At the r²SCAN level, ZrO2 in the tetragonal P42/nmc structure with Ga replacing 12.5% of the cations, charge-balanced by vacancies on 3.12% of the O sites (εxx = εyy = -2% referred to the polar phase's (001) plane, this phase's own lowest-energy orientation, one SQS realization, Zr28Ga4O62) (remark: not checked against measurements; the tetragonal cell is distorted, and is tetragonal only on average) shows a shortest cell edge in the pseudocubic setting of 4.953 Å, an intermediate axis length of the pseudocubic unit cell of 5.177 Å and a longest pseudocubic lattice parameter of 5.183 Å.
According to GGA-PBEsol, P21/c HfO2 co-doped with 3.12% Sc on the cation sublattice and 1.56% H on the anion sublattice (stress-free, Hf31ScO63H SQS supercell, one configuration) (remark: not checked against measurements) has a shortest cell edge in the pseudocubic setting of 5.099 Å, an intermediate axis length of the pseudocubic unit cell of 5.170 Å and a longest pseudocubic lattice parameter of 5.271 Å.
At the DFT-LDA level, antipolar Pbca ZrO2 with a cation-site Sn fraction of 3.12% and an uncompensated O-site vacancy fraction of 1.56% (stress-free, Zr31SnO63 SQS supercell, one configuration) (remark: not checked against measurements) shows a shortest cell edge in the pseudocubic setting of 4.976 Å, an intermediate axis length of the pseudocubic unit cell of 5.043 Å and a longest pseudocubic lattice parameter of 5.218 Å.
At the DFT-LDA level, the P21/c monoclinic phase of HfO2 with Al dopants at 6.25% of cation sites and charge-neutralizing O vacancies at 1.56% of sites (εxx = εyy = -3% referred to the polar phase's (001) plane, this phase's own lowest-energy orientation, one SQS realization, Hf30Al2O63) (remark: not checked against measurements) shows a shortest cell edge in the pseudocubic setting of 4.810 Å, an intermediate axis length of the pseudocubic unit cell of 5.012 Å and a longest pseudocubic lattice parameter of 5.327 Å.
At the DFT-LDA level, Lu-Nb co-doped Pbcn HfO2 (12.5 cat.% Lu, 12.5 cat.% Nb) (stress-free, Hf24Lu4Nb4O64 SQS supercell, one configuration) (remark: not checked against measurements) shows a shortest cell edge in the pseudocubic setting of 4.892 Å, an intermediate axis length of the pseudocubic unit cell of 5.148 Å and a longest pseudocubic lattice parameter of 5.643 Å.
According to r²SCAN, antipolar orthorhombic (Pbca) ZrO2 with Be on 3.12% of the cation sites and compensating vacancies on 1.56% of the O sites (stress-free, one quasi-random Zr31BeO63 cell) (remark: not checked against measurements) has a shortest cell edge in the pseudocubic setting of 5.033 Å, an intermediate axis length of the pseudocubic unit cell of 5.110 Å and a longest pseudocubic lattice parameter of 5.278 Å.
According to r²SCAN+rVV10, the P21/c monoclinic phase of Hf0.5Zr0.5O2 with Ca dopants at 9.38% of cation sites and charge-neutralizing O vacancies at 4.69% of sites (stress-free, Zr15Hf14Ca3O61 SQS supercell, one configuration) (remark: not checked against measurements) has a shortest cell edge in the pseudocubic setting of 5.159 Å, an intermediate axis length of the pseudocubic unit cell of 5.184 Å and a longest pseudocubic lattice parameter of 5.313 Å.
At the r²SCAN+rVV10 level, non-polar orthorhombic (Pbcn) Hf0.5Zr0.5O2 with Cd on 3.12% of the cation sites and compensating vacancies on 1.56% of the O sites (stress-free, one quasi-random Zr16Hf15CdO63 cell) (remark: not checked against measurements) shows a shortest cell edge in the pseudocubic setting of 4.987 Å, an intermediate axis length of the pseudocubic unit cell of 5.193 Å and a longest pseudocubic lattice parameter of 5.650 Å.
At the HSE level, Ce-doped t-ZrO2 (P42/nmc, 37.5% Ce on cation sites) (stress-free, Zr20Ce12O64 SQS supercell, one configuration) (remark: not checked against measurements) shows a shortest cell edge in the pseudocubic setting of 5.199 Å, an intermediate axis length of the pseudocubic unit cell of 5.211 Å and a longest pseudocubic lattice parameter of 5.305 Å.
At the GGA-PBEsol level, the P21/c monoclinic phase of HfO2 with Sr dopants at 3.12% of cation sites and charge-neutralizing O vacancies at 1.56% of sites (εxx = εyy = -1% referred to the polar phase's (111) plane, this phase's own lowest-energy orientation, one SQS realization, Hf31SrO63) (remark: not checked against measurements; the monoclinic phase is strongly distorted) shows a shortest cell edge in the pseudocubic setting of 5.049 Å, an intermediate axis length of the pseudocubic unit cell of 5.152 Å and a longest pseudocubic lattice parameter of 5.372 Å.
According to r²SCAN+rVV10, ZrO2 in the tetragonal P42/nmc structure with Sc replacing 6.25% of the cations, charge-balanced by vacancies on 1.56% of the O sites (εxx = εyy = -1% referred to the polar phase's (111) plane, this phase's own lowest-energy orientation, one SQS realization, Zr30Sc2O63) (remark: not checked against measurements) has a shortest cell edge in the pseudocubic setting of 5.069 Å, an intermediate axis length of the pseudocubic unit cell of 5.073 Å and a longest pseudocubic lattice parameter of 5.179 Å.
At the DFT-LDA level, antipolar orthorhombic (Pbca) HfO2 with Ni on 3.12% of the cation sites and compensating vacancies on 1.56% of the O sites (stress-free, one quasi-random Hf31NiO63 cell) (remark: not checked against measurements) shows a shortest cell edge in the pseudocubic setting of 4.944 Å, an intermediate axis length of the pseudocubic unit cell of 5.012 Å and a longest pseudocubic lattice parameter of 5.171 Å.
At the r²SCAN level, monoclinic (P21/c) Hf0.5Zr0.5O2 with La on 12.5% of the cation sites and compensating vacancies on 3.12% of the O sites (clamped to the polar phase's (001) plane at +2% biaxial strain, in its own lowest orientation, one quasi-random Hf14Zr14La4O62 cell) (remark: not checked against measurements) shows a shortest cell edge in the pseudocubic setting of 5.216 Å, an intermediate axis length of the pseudocubic unit cell of 5.228 Å and a longest pseudocubic lattice parameter of 5.414 Å.
According to r²SCAN, monoclinic ZrO2 (P21/c) (on a (101) polar-phase template at +3% epitaxial strain, each phase in its own minimum-energy orientation) (remark: not checked against measurements) has a shortest cell edge in the pseudocubic setting of 5.040 Å, an intermediate axis length of the pseudocubic unit cell of 5.175 Å and a longest pseudocubic lattice parameter of 5.224 Å.
According to r²SCAN, monoclinic Hf0.25Zr0.75O2 (P21/c) (stress-free, Zr24Hf8O64 SQS supercell, one configuration) has a shortest cell edge in the pseudocubic setting of 5.146 Å, an intermediate axis length of the pseudocubic unit cell of 5.210 Å and a longest pseudocubic lattice parameter of 5.326 Å.
According to DFT-LDA, antipolar Pbca Hf0.5Zr0.5O2 co-doped with 12.5% Y and 6.25% Ti on the cation sublattice and charge-compensated by 3.12% vacancies on the O sublattice (stress-free, Hf13Zr13Y4Ti2O62 SQS supercell, one configuration) (remark: not checked against measurements) has a shortest cell edge in the pseudocubic setting of 5.004 Å, an intermediate axis length of the pseudocubic unit cell of 5.060 Å and a longest pseudocubic lattice parameter of 5.191 Å.
According to r²SCAN, monoclinic HfO2 (P21/c) (on a (001) polar-phase template at +1% epitaxial strain, each phase in its own minimum-energy orientation) (remark: not checked against measurements) has a shortest cell edge in the pseudocubic setting of 5.080 Å, an intermediate axis length of the pseudocubic unit cell of 5.238 Å and a longest pseudocubic lattice parameter of 5.299 Å.
At the GGA-PBEsol level, m-phase Hf0.5Zr0.5O2 (P21/c) containing calcium at 6.25% and niobium at 12.5% of all cations (stress-free, Hf13Zr13Nb4Ca2O64 SQS supercell, one configuration) (remark: not checked against measurements) shows a shortest cell edge in the pseudocubic setting of 5.110 Å, an intermediate axis length of the pseudocubic unit cell of 5.193 Å and a longest pseudocubic lattice parameter of 5.274 Å.
At the r²SCAN level, antipolar Pbca-ZrO2 with 9.38% of the host cations replaced by cerium (stress-free, Zr29Ce3O64 SQS supercell, one configuration) shows a shortest cell edge in the pseudocubic setting of 5.089 Å, an intermediate axis length of the pseudocubic unit cell of 5.140 Å and a longest pseudocubic lattice parameter of 5.294 Å.
According to r²SCAN+rVV10, La/Ta co-doped tetragonal Hf0.5Zr0.5O2 (P42/nmc) with 12.5% La and 12.5% Ta on the cation sites (stress-free, Hf12Zr12La4Ta4O64 SQS supercell, one configuration) (remark: not checked against measurements; the tetragonal cell is distorted, and is tetragonal only on average) has a shortest cell edge in the pseudocubic setting of 5.159 Å, an intermediate axis length of the pseudocubic unit cell of 5.173 Å and a longest pseudocubic lattice parameter of 5.206 Å.
At the r²SCAN level, HfO2 in the tetragonal P42/nmc structure with Zn replacing 9.38% of the cations, charge-balanced by vacancies on 4.69% of the O sites (stress-free, Hf29Zn3O61 SQS supercell, one configuration) (remark: not checked against measurements; the tetragonal cell is distorted, and is tetragonal only on average) shows a shortest cell edge in the pseudocubic setting of 5.077 Å, an intermediate axis length of the pseudocubic unit cell of 5.086 Å and a longest pseudocubic lattice parameter of 5.111 Å.
At the GGA-PBEsol level, tetragonal (P42/nmc) ZrO2 with Sm on 6.25% of the cation sites and compensating vacancies on 1.56% of the O sites (stress-free, one quasi-random Zr30Sm2O63 cell) (remark: not checked against measurements) shows a shortest cell edge in the pseudocubic setting of 5.092 Å, an intermediate axis length of the pseudocubic unit cell of 5.103 Å and a longest pseudocubic lattice parameter of 5.167 Å.
According to DFT-LDA, HfO2 in the tetragonal P42/nmc structure with Mn replacing 6.25% of the cations, charge-balanced by vacancies on 3.12% of the O sites (stress-free, Hf30Mn2O62 SQS supercell, one configuration) (remark: not checked against measurements; the tetragonal cell is distorted, and is tetragonal only on average) has a shortest cell edge in the pseudocubic setting of 5.022 Å, an intermediate axis length of the pseudocubic unit cell of 5.036 Å and a longest pseudocubic lattice parameter of 5.067 Å.
According to r²SCAN, Hf0.5Zr0.5O2 with the monoclinic P21/c structure and 12.5% cationic substitution by Ti (εxx = εyy = 0% referred to the polar phase's (001) plane, this phase's own lowest-energy orientation, one SQS realization, Hf14Zr14Ti4O64) (remark: not checked against measurements) has a shortest cell edge in the pseudocubic setting of 5.009 Å, an intermediate axis length of the pseudocubic unit cell of 5.248 Å and a longest pseudocubic lattice parameter of 5.266 Å.